Computed values

## FePt₅Si [P4/mmm, no. 123]
r2SCAN results
maximum local moment m_max: 3.67 μB
μ_0M_s: 0.00 T
abs(P(E_F)): 0.0 %
energy by which FM order is favored over the best competing order: -73.4 meV per magnetic atom

## EuNiCu [Imma, no. 74]
r2SCAN results
formation energy: -0.12 eV per atom

## La₂Co₂PdP₄ [P4̄m2, no. 115]
r2SCAN results
energy difference ΔE = E(AFM) − E(FM) with both states in the same structure: -2.5 meV per magnetic atom
change in the magnetic energy difference (antiparallel minus parallel) per 1% volume increase: -0.23 meV per magnetic atom
local moment size ratio m_FM/m_AFM: 0.99
relative volume excess of the ferromagnetic state over the antiparallel spin state: -0.04 %

## Li₂VBr₄ [Cmmm, no. 65]
r2SCAN+U results
net spin moment: 0.00 Bohr magnetons per atom

## (011) LaMgAl surface [Imma, no. 74]
r2SCAN results
specific surface energy: 1.11 J m-2

## GdTaRu₄Si₃ [P4/nmm, no. 129]
r2SCAN results
maximum local moment m_max: 7.07 μB
μ_0M_s: 0.00 T
abs(P(E_F)): 0.0 %

## lithium calcium silicate [I4̄2m, no. 121]
PBEsol results
formation energy: -2.75 eV per atom

## CsRb2ScTa2O8 [P-3m1]
r2SCAN results
D_calc: 5.46 g/cm³
ΔE vs. competing phases: 41 meV/atom
cohesive energy of the solid: 6.06 eV per atom